DFT results

When Ti at the Σ3 (112)[1-10] symmetric tilt grain boundary in fcc Rh (1.41 solute atoms per nm²) is calculated with GGA-PBEsol (remark: the same calculation in r2SCAN missed its lab check), the impurity segregation energy at its preferred segregation site, relative to its preferred site in bulk rhodium (negative if bound) is -0.09 eV.